r2SCAN+rVV10 predicts that LiCs$_2$SbS$_4$ [I$\bar{4}$2m] has a maximum electromechanical coupling coefficient k_t² of 2.7 %, a maximum longitudinal piezoelectric coefficient d$_{33}$ of 16.7 pC/N, a highest longitudinal piezoelectric stress constant of 0.24 C/m2, a largest thin-film transverse piezoelectric coefficient e31,f of 0.32 C/m2, a largest g$_{33}$ over all crystal orientations of 233.9 mV m/N and a maximum piezoelectric energy-harvesting FOM (e$_{31}$,f)²/(ε_0ε_r) of 1.5 GPa.